{"formula": "gas-phase dissociative ionization e⁻ + GaMeEt → GaMe⁺ + C2H5 + 2 e⁻", "xc": "B2GP-PLYP-D3(BJ)//ωB97X-D3(BJ)", "remark": "not checked against measurements", "thermochemical threshold energy at 0 K [eV]": 8.96}